Simulation summary

monoclinic Cs2Mg3H8 (C2/m)
functional: r²SCAN shifted to the HSE06 gap
refractive index (589 nm, 9° from c): 1.78
refractive index at 589 nm nearly parallel to a*: 1.80
index of refraction along b at a wavelength of 589 nm: 1.81

monoclinic HgNpO2(TeO3)2 (C2/m)
functional: r²SCAN+rVV10 shifted to the HSE06 gap
refractive index at 589 nm nearly parallel to a*: 2.02
index of refraction along b at a wavelength of 589 nm: 2.03
refractive index (589 nm, 7° from c): 2.12

monoclinic C10H17Br2N3 (P21)
functional: r²SCAN+rVV10 shifted to the HSE06 gap
refractive index (589 nm, 8° from c): 1.67
index of refraction along b at a wavelength of 589 nm: 1.76
refractive index at 589 nm nearly parallel to a*: 1.83

triclinic Hf2ON2 (P1)
functional: r²SCAN shifted to the HSE06 gap
refractive index n at 23° from [010] (λ = 589 nm): 2.56
refractive index (589 nm, 32° from c): 2.56
principal refractive index at 589 nm (24° from a): 2.58

monoclinic BiVSbO6 (C2/c)
functional: r²SCAN+U shifted to the HSE06 gap
refractive index (589 nm, 40° from c): 2.28
index of refraction along b at a wavelength of 589 nm: 2.38
principal refractive index at 589 nm (41° from a): 2.41

RbTlNiBr4 (P21/m)
functional: r²SCAN+U+rVV10 shifted to the HSE06 gap
principal refractive index at 589 nm (30° from a): 1.93
refractive index at 589 nm nearly normal to the ac plane: 1.94
refractive index (589 nm, 8° from c): 2.03

trigonal CaZrIrO6 (P-31c)
functional: r²SCAN shifted to the HSE06 gap
n_⊥c (λ = 589 nm): 3.08
refractive index n_c at 589 nm: 2.69

Cs4ReO5 (I4)
functional: r²SCAN+rVV10 shifted to the HSE06 gap
n_⊥c (λ = 589 nm): 2.51
refractive index n_c at 589 nm: 1.97

orthorhombic CsK2InP2 (Ibam)
functional: r²SCAN+rVV10 shifted to the HSE06 gap
refractive index at 589 nm for light polarized along a: 2.92
index of refraction along b at a wavelength of 589 nm: 2.83
refractive index n_c at 589 nm: 3.01

trigonal Rb3Sc(BO3)2 (P-3m1)
functional: r²SCAN shifted to the HSE06 gap
n_⊥c (λ = 589 nm): 1.73
refractive index n_c at 589 nm: 1.67

monoclinic CaPbAc2O6 (P21/c)
functional: r²SCAN shifted to the HSE06 gap
refractive index (589 nm, nearly ⊥ ab plane): 2.06
index of refraction along b at a wavelength of 589 nm: 2.09
principal refractive index at 589 nm (8° from a): 2.10

Ca3Ce2PuP6 (C2/m)
functional: r²SCAN shifted to the HSE06 gap
refractive index n at 45° from [010] (λ = 589 nm): 3.22
refractive index (589 nm, nearly ⊥ ab plane): 3.02
refractive index at 589 nm for light polarized in a second direction, also 45° from b: 3.53

BaVF6 (P-1)
functional: r²SCAN+U shifted to the HSE06 gap
refractive index n at 36° from [010] (λ = 589 nm): 1.61
refractive index (589 nm, 12° from c): 1.62
principal refractive index at 589 nm (44° from a): 1.66

BaThN2 (P63/mmc)
functional: r²SCAN shifted to the HSE06 gap
n_⊥c (λ = 589 nm): 2.89
refractive index n_c at 589 nm: 3.24

orthorhombic BiCuSCl2 (Cmcm)
functional: r²SCAN shifted to the HSE06 gap
refractive index at 589 nm for light polarized along a: 3.16
index of refraction along b at a wavelength of 589 nm: 2.96
refractive index n_c at 589 nm: 2.81

orthorhombic RbBa2TaO5 (Immm)
functional: r²SCAN shifted to the HSE06 gap
refractive index at 589 nm for light polarized along a: 1.96
index of refraction along b at a wavelength of 589 nm: 1.95
refractive index n_c at 589 nm: 2.02

monoclinic Y2SnF8 (C2/m)
functional: r²SCAN shifted to the HSE06 gap
principal refractive index at 589 nm (41° from a): 1.72
refractive index (589 nm, 21° from c): 1.73
index of refraction along b at a wavelength of 589 nm: 1.75

tetragonal MnTl2SiPo4 (I-42m)
functional: r²SCAN+rVV10 shifted to the HSE06 gap
n_⊥c (λ = 589 nm): 4.37
refractive index n_c at 589 nm: 4.75

tetragonal CaAgZnF6 (P42nm)
functional: r²SCAN shifted to the HSE06 gap
n_⊥c (λ = 589 nm): 1.77
refractive index n_c at 589 nm: 1.66

tetragonal CoTaWO6 (P42nm)
functional: r²SCAN+U shifted to the HSE06 gap
n_⊥c (λ = 589 nm): 2.65
refractive index n_c at 589 nm: 2.53

monoclinic Na2MgZrS4 (P2/m)
functional: r²SCAN shifted to the HSE06 gap
refractive index (589 nm, 33° from c): 2.40
principal refractive index at 589 nm (15° from a): 2.68
index of refraction along b at a wavelength of 589 nm: 2.84

monoclinic SnGe2As3 (C2/m)
functional: r²SCAN+rVV10 shifted to the HSE06 gap
principal refractive index at 589 nm (7° from a): 4.15
index of refraction along b at a wavelength of 589 nm: 4.40
refractive index (589 nm, nearly ⊥ ab plane): 4.70

monoclinic Cs2US2Br4 (C2/m)
functional: r²SCAN+rVV10 shifted to the HSE06 gap
refractive index (589 nm, 30° from c): 2.05
index of refraction along b at a wavelength of 589 nm: 2.07
principal refractive index at 589 nm (32° from a): 2.29

monoclinic Bi2MgMnO6 (P21/c)
functional: r²SCAN+U shifted to the HSE06 gap
index of refraction along b at a wavelength of 589 nm: 2.68
refractive index (589 nm, nearly ⊥ ab plane): 2.71
principal refractive index at 589 nm (5° from a): 2.77